DFT results

HPbOI (C2/m), sheet, 2 layers | r2SCAN+rVV10 | electron affinity (EA) 3.43 eV
ordered Sn0.4Ge0.6Se0.8Te0.2(010) slab (Cm), 4.1 Å slab | PBEsol | electron affinity (EA) 3.90 eV